Simulation summary

When Bi on Si's site next to Se on Si's site in diamond cubic Si [Fd-3m] (charge 0, spin 1/2, about C3v symmetry, nucleus: Se with 3 Si at 2.42 to 2.44 Å and 1 Bi at 3.16 Å, part of the defect, 2.42 Å from the atom with the most spin) is calculated with r²SCAN on HSE06 geometries (remark: probably depends on the cell's size; the isotropic part lacks core polarization; in a test radical the isotropic part was over 25% off the all-electron value), the isotropic part of the ⁷⁷Se hyperfine interaction is 803 MHz and the uniaxial hyperfine parameter (A∥ − A_iso)/2 of selenium-77 is 22.3 MHz.
We ran HISS on tungsten substituting for gallium near the interface of amorphous HfO2 on amorphous InGa3Zn2O8 (at a depth of 0.9 Å in amorphous InGa3Zn2O8 from interface 2, 4-fold coordinated by O) (remark: one site in one model; includes a wider rearrangement of the stack; not converged with the cell's size) and found that its effective correlation energy U (negative for negative-U behavior), charge state +2 is 1.11 eV.
We ran r²SCAN + Landauer transport on W substituting for Sc at the Σ11 (113)[1-10] symmetric tilt grain boundary of L1₂ Al3Sc (1.81 solute atoms/nm²) (remark: this method missed its lab check on pure metals' clean boundaries; may not be converged) and found that its change in specific resistance relative to the clean grain boundary is -0.17 fΩ m², its Sharvin-corrected specific resistance is 1.56 fΩ m², its mean electron reflectivity is 47.3 % and its Landauer conductance per unit area is 0.3020 ×10¹⁵ S/m².
We ran transition-state theory with Eckart tunneling on r²SCAN-D4//ωB97X-D3(BJ) on the gas-phase reaction MoCl5 + Si(OH)(NH2)3 → Mo(OSi(NH2)3)Cl4 + HCl (second reactant: a molecular model of a silanol on nitride; surface modeled: silicon nitride) (remark: not checked against measurements; another of the model's groups binds in the highest saddle, which may lie too low; overstated, as the saddle lies below the reactants) and found that its log₁₀ of the second-order rate constant (cm³ molecule⁻¹ s⁻¹) in the infinite-pressure limit at 100 °C is -11.9.
We ran r2SCAN meta-GGA on an In atom (bonded to 4 O; 2.86 Å from the defect) at an O vacancy (charge +2; the missing O was bonded to 1 In and 2 Ga; nearest metals Ga at 2.2 Å, Ga at 2.4 Å, Ga at 2.8 Å, Ga at 2.8 Å and In at 2.9 Å) in amorphous oxide of In and Ga in the atomic ratio 1:5 (remark: such values missed their lab check, which had only other elements; a learned potential made the glass) and found that its ¹¹⁵In NQCC (C_Q) is -371 MHz and its electric field gradient asymmetry parameter is 0.89.
When an N atom (in ClH3NSi; bonded to 2 H and Si; accepting an H bond from O, donating an H bond to O) of the adsorbed product of the step O-SiHCl2* + NH3 → O-SiHCl(NH2)* + HCl (earlier: SiHCl3 binds at O-H and loses Cl as HCl) on (101) face of alpha-cristobalite SiO2 carrying 4.9 hydroxyls per square nanometre as single silanols (coverage = 0.61/nm2) is calculated with r²SCAN ΔSCF on r²SCAN+rVV10 geometries (remark: its lab check passed, but had no case like this; the product may have lower forms), the N 1s core ionization energy (relative to the vacuum level of the surface with no adsorbate, calibrated using one experimental peak) is 404.98 eV.
We ran HSE06 hybrid DFT on Ga on Hf's site near the interface of amorphous HfO2 on amorphous InGaZn4O7 (6.0 Å into the amorphous HfO2 from interface 2, at a site bonded to 6 O) (remark: one site in one model; a metastable level; involves a charge at which the stack's own anions bond to each other; a charge may be bound only by the small cell; this method missed its lab check; includes rebonding) and found that its mass-weighted displacement ΔQ between charge states +1 and 0 is 8.5 amu^½ Å.
When a Cl atom (bonded to 3 Co of the surface; one of 2 alike) of reacted WCl6 (split into Cl4W (on Co) and 2 × Cl (on Co)) on bare Co(0001) (coverage 1.19 per nm²) is calculated with r²SCAN ΔSCF on r²SCAN+rVV10 geometries (remark: not checked against measurements; other products may be lower), the Cl 2p3/2 binding energy shift relative to Cl bonded to W in gas-phase WCl6 (work function of the adsorbate-free surface added) is -2.11 eV, the Cl 2p3/2 BE shift, initial-state part (adsorbate-free surface WF added, reference: Cl bonded to W in gas-phase WCl6) is 0.12 eV and the electronic relaxation part of the work-function-corrected chlorine 2p3/2 XPS shift vs. Cl attached to W in WCl6 vapour (Φ of the adsorbate-free surface added) is -2.23 eV.
When a C atom (bonded to 3 F and C; C-F 1.31 to 1.43 Å, C-C 1.54 Å) of intact adsorbed hexafluoroacetylacetone (enol) on bare m-HfO2(001) surface (coverage = 0.95/nm2) is calculated with PBEsol ΔSCF on r²SCAN+rVV10 geometries (remark: its lab check passed, but had no case like this; the surface is metastable, as it has a lower form; at best metastable, as a reacted form is lower; a bond of the surface opens; less sure, as electrons probably drifted into a level that the hole pulls down), the C 1s core ionization energy (relative to the vacuum level of the surface with no adsorbate, calibrated using one experimental peak) is 297.93 eV.
We ran harmonic transition-state theory on optB88-vdW//rev-vdW-DF2 on the reaction Ru(C2H5)Cp(CO)2* → Ru(C2H5)(CO)2* + (Cp)* on Ru(10-15) precovered with 4.1 C2H5 per nm² (lateral cell area: 1.69 nm²) (remark: the same calculation in rev-vdW-DF2 missed its lab check on clean surfaces' barriers; the barrier may be far too high, as the path may not begin at the reactant's lowest pose; the saddle has no imaginary mode on a rigid slab; any barrier to entering the layer is left out; DFT didn't follow the whole path; may be too fast, as any rise to the separated fragments isn't counted) and found that its log10 of the reactive sticking probability at 300 °C, assuming no blocking by the layer is 0.0.
We ran HISS on the vacancy-aluminum pair (V(Ga)–Al(Zn)) in monoclinic IGZO [No. 10] (cation-ordered cell, M = 1 μB at charge -1, M = 0 μB at charge -2) (remark: one charge is never the lowest (negative U); the same atoms are lower as another defect; such values missed their lab check) and found that its vertical transition energy for radiative electron capture, initial charge state -1 is 0.57 eV, its vertical defect-to-conduction-band transition energy, initial charge -2 is 3.33 eV, its vertical optical emission energy, defect to valence band, charge -2 before capture is 0.71 eV and its E_abs for hole photoemission to the valence band from q = -1 (vertical) is 3.47 eV.
We ran r²SCAN + T-matrix and Boltzmann transport on Li on Si's site in 3C-SiC [F-43m] (charge -1, 2 unpaired electrons, no free-carrier scattering, 1e20 defects/cm³) (remark: this method missed its lab check on dopants that give free carriers; the defect's scattering is probably a little low; leaves out scattering by the defect's spin or reorientation; rough, as its electronic state depends on the k-points) and found that its average phonon-defect scattering rate at 2 THz is 0.46 ns⁻¹, its average phonon-defect scattering rate at 3 THz is 2.4 ns⁻¹, its average phonon-defect scattering rate at 4 THz is 8.3 ns⁻¹, its average phonon-defect scattering rate at 6 THz is 51 ns⁻¹, its average phonon-defect scattering rate at 8 THz is 140 ns⁻¹ and its average phonon-defect scattering rate at 12 THz is 100 ns⁻¹.
When the reaction PH2C(CH3)3(g) → PHC(CH3)3* + H* (dissociative adsorption; PHC(CH3)3 goes to the Ga atom and H to the As atom) at two bonded surface atoms (bare Ga and bare As) on bare A face of GaAs(111) reconstructed with 2×2 periodicity (lateral cell area of 1.66 nm²) is calculated with ωB97M-V//r²SCAN+rVV10 (remark: not checked against measurements), the pre-reaction adsorption energy, negative when bound is -0.90 eV and the ΔE_rxn from the separated reactants to the product is -0.42 eV.
When the band of the S-H stretch of weakly hydrogen-bonded SH bonded to Zn (one mode per cell) on zinc-blende ZnS(110) slab bearing two intact H2S, one SH and one H for every three surface Zn atoms (A_cell = 1.2 nm²) is calculated with GGA-PBEsol, the band position (harmonic approximation) is 2429 cm⁻¹.
When the transition state for diffusion of F into the N-terminated ε-TaN(10-11) surface (F coverage 4.8 nm⁻² (4 per cell), least strongly bound atom between its lowest-energy surface and subsurface (depth ≤ 2.15 Å) sites, others stay on the surface) is calculated with rev-vdW-DF2 (remark: the saddle leads to a state with a displaced host atom), the F height above the topmost atoms of the clean surface is -1.21 Å, the distance from the fluorine atom to its nearest tantalum neighbor is 2.08 Å, the distance from the fluorine atom to its nearest nitrogen neighbor is 2.41 Å, the r(F···F) to the closest other F in the layer is 3.65 Å and the Bader charge on F is -0.84 e.
We ran RPBE//r²SCAN+rVV10 on the reaction Hf(NMe2)2* + F* + HNMe2(g) → Hf(NMe2)3* + HF(g) at a top Hf atom (originally bonded to 6 F) on HfF4(-111) (A = 1.78 nm² per surface cell) (remark: not checked against measurements; a state may be metastable) and found that its reaction energy of the ligand uptake step is 2.08 eV.
When an O atom (bonded to 1 Si at 1.60 Å and 1 Ga at 1.80 Å with an angle of 118°; 5.2 Å from the defect's centre; 1.1 Å into the amorphous SiO2 from the interface at the Ga face (0001) of GaN) at an O vacancy with added H (charge -1; 0.9 Å into the amorphous SiO2 from the interface at the Ga face (0001) of GaN) in a stack of SiO2/GaN stack with interfaces on the polar GaN faces is calculated with r²SCAN ΔSCF on HSE06 geometries (remark: atoms' shifts narrowly missed their lab check; one small model of the interface; atoms move off their sites), the XPS binding-energy shift of O 1s from the same atom's defect-free value is -0.32 eV.
When perovskite BaTiO3 with 1 In for Ti and 1 Nb for Ti in 8 formula units (lowest arrangement found, stress-free, space group Cm) is calculated with r²SCAN+rVV10 (remark: not checked against measurements), the proportion of the valence band edge derived from oxygen states is 0.99, the CBM Ti fraction is 0.68, the CBM Nb fraction is 0.21 and the CBM O fraction is 0.10.
When the 12 Ga atoms in amorphous indium gallium zinc oxide with an atomic ratio of In:Ga:Zn = 4:1:1 (pristine structure from quench run 5) is calculated with r²SCAN with semicore states (remark: such values missed their lab check; a learned potential made the glass), the average magnitude of the ⁷¹Ga quadrupole coupling constant C_Q over all Ga atoms is 15.3 MHz, the mean absolute value of C_Q (eQV_zz/h) for ⁷¹Ga in the 7 GaO4 units is 15.2 MHz and the mean absolute value of C_Q (eQV_zz/h) for ⁷¹Ga in the 5 GaO5 units is 15.3 MHz.
When the etch step *Al + *OH + HF(g) → *Al-F + H2O(g) (HF turning OH into H2O) on amorphous Al2O3 with 7.2 OH per nm² (1.11 nm² cell) is calculated with ωB97M-V//r²SCAN+rVV10 (remark: not checked against measurements; a barrierless path may exist; a better way to the gas may need less; one patch of a glass that a learned potential made; other bonds change too; the surface is metastable, as it has a lower form), the largest cumulative energy rise from any state to a later one on the reaction and desorption pathway is 0.94 eV.
When the reaction MoHCp(CO)3* + O* → MoHCp(CO)2* + CO2* on Mo(110) precovered with 11.4 O per nm² (1.75 nm² cell) is calculated with rev-vdW-DF2 (remark: the layer has a lower arrangement that the search missed; the barrier may be far too high, as the path may not begin at the reactant's lowest pose; the layer rearranges into a higher form than its reference, and a lower one may exist), the TS Mo···C distance (bond cleavage) is 2.93 Å, the C···O distance in the TS geometry (bond making) is 1.24 Å, the absolute value of the transition-state imaginary frequency, frozen slab is 246 cm⁻¹, the net charge on the adsorbate at the saddle point (Bader partitioning) is -0.84 e and the zero-point vibrational energy correction to the forward reaction barrier is 0.04 eV.
We ran r2SCAN meta-GGA on the germanium-gallium pair (Ge(Zr)–Ga(Zr)) in monoclinic zirconia [No. 14] (charge -3, atom: Ge with 3 O at 1.94 to 2.02 Å, part of the defect) and found that its ground-state q_Bader(Ge) is 1.40 e.
When the second intermediate in the aqueous cleavage of the Ge-Ge bond of Ge(OH)2-Ge on an edge of a ten-atom cage cut from germanium and capped with H, as on a (100) face (a cluster model of germanium) by HF2⁻ (3 further explicit waters, etchant at 1 mol/L, associative path; at this point: with the bond broken and a new group on the center) is calculated with ωB97M-V/SMD//B3LYP-D4, the IAO-derived charge of the germanium center is 1.38 e, the leaving-germanium IAO charge is -0.39 e and the Wiberg index of the Ge–F bond just formed is 0.61.
When an O atom (neighbours Ga at 1.85 Å (which has 5 O), Ga at 2.02 Å (5 O), In at 2.19 Å (6 O), In at 2.31 Å (6 O)) in amorphous oxide of In and Ga in the atomic ratio 1:1 (pristine structure from quench run 8) is calculated with LAK ΔSCF on r²SCAN geometries (remark: not checked against measurements; a learned potential made the glass), the O 1s core-level binding energy shift relative to the O average in the defect-free film is -0.03 eV.
When a Ru atom (bonded to 7 C, and to 3 Ge of the surface) of intact adsorbed Ru(EtCp)2 on bare Ge(100), with buckled dimers (p(2×2)) (coverage 0.78 per nm²) is calculated with PBEsol ΔSCF on r²SCAN+rVV10 geometries (remark: not checked against measurements; partly dissociated, with a bond stretched by over 18%; less sure for a transition metal in a compound), the core-level Ru 3d5/2 binding-energy shift (relative to Ru bonded to 10 C in gaseous Ru(EtCp)2) is -0.41 eV.
When CO2 on CO/Rh(211) at a precoverage of 5.6 CO/nm² (lateral cell area: 1.07 nm²) is calculated with optB88-vdW//rev-vdW-DF2 (remark: the same calculation in rev-vdW-DF2 missed its lab check on clean surfaces), the energy of adsorption (negative = exothermic) is -0.41 eV.
We ran r²SCAN with a full core hole on an O atom (neighbours In at 2.09 Å (which has 5 O), In at 2.11 Å (6 O), In at 2.28 Å (6 O), In at 2.46 Å (6 O)) in amorphous oxide of In and Ga in the atomic ratio 2:1 (quenched structure 6, no defects, broadening of 1 eV, energy axis shifted so the ZnO peak matches experiment) (remark: such values missed their lab check; a learned potential made the glass) and found that its O K-edge absorption onset at a cross section of 0.25 Mb is 531.47 eV, its spectral centroid Ec of the oxygen K-edge absorption in the range 528 to 548 eV is 538.47 eV, its O K-edge XAS peak position (1st of 4 peaks) is 533.1 eV, its position of the 2nd of 4 oxygen K-edge absorption peaks is 538.4 eV, its O K-edge XANES peak position (peak 3 of 4) is 540.4 eV and its E_peak (O K-edge XAS, peak 4 of 4) is 546.3 eV.
When the gas-phase dissociative ionization e⁻ + PMe2(tBu) → PMe2⁺ + tBu + 2 e⁻ is calculated with CCSD(T)//ωB97X-D3(BJ) (remark: not checked against measurements), the thermochemical threshold Eth(0 K) is 10.82 eV.
When dissolved In in ZrC [Fm-3m] (rich limits set by the pure elements or spontaneous vacancies, ignoring other compounds) is calculated with optB86b-vdW on r²SCAN geometries (remark: the same calculation in r2SCAN missed its lab check; this route is in doubt), the equilibrium Ea for Zr-vacancy-assisted diffusion from the ground-state site, Zr-rich is 11.05 eV and the activation energy for Zr-vacancy-mediated diffusion at equilibrium under C-rich conditions, referenced to the most stable site is 8.95 eV.
When Na adatom on bare TiN(111), Ti-terminated is calculated with transition-state theory on r²SCAN+rVV10 (remark: this method missed its lab check on barriers; a barrier under about 0.01 eV isn't resolved; the slab's magnetism may be an artefact; the prefactor is assumed, and may be tenfold off; only a scale, as the barrier is under 3 kT), the adatom hop rate per path along the easy diffusion direction at 25 °C is 5.1e+12 s⁻¹, the adatom hop rate per path along the easy diffusion direction at 100 °C is 6.7e+12 s⁻¹, the adatom hop rate per path along the easy diffusion direction at 250 °C is 9.8e+12 s⁻¹ and the adatom hop rate per path along the easy diffusion direction at 400 °C is 1.3e+13 s⁻¹.
We ran LC-ωPBE-D3(BJ)/SMD//B3LYP-D4 on the transformation of H3PO4 + Ti(OH)(OSiH3)3 into Ti(OH)(OSiH3)2(OP(O)(OH)2) + SiH3(OH) with H2O as the solvent (1 M in pure H2O, no dissociation, no explicit solvent waters) (remark: checked against only a few measurements) and found that its free energy of reaction ΔGr (T = 25 °C) is 4.1 kJ/mol.
We ran r²SCAN with half a core hole on an O atom (neighbours Ga at 1.90 Å (which has 4 O), Ga at 2.02 Å (6 O), In at 2.08 Å (5 O), In at 2.49 Å (6 O)) in amorphous oxide of In and Ga in the atomic ratio 1:2 (quenched structure 6, no defects, broadening of 1 eV, energy axis shifted so the ZnO peak matches experiment) (remark: not checked against measurements; a learned potential made the glass) and found that its O K-edge σ_abs at peak 1 of 3 is 1.00 Mb, its X-ray absorption cross-section σ at the 2nd of 3 O K-edge peaks is 0.98 Mb and its O K-edge absorption cross section at the 3rd of 3 peaks is 1.07 Mb.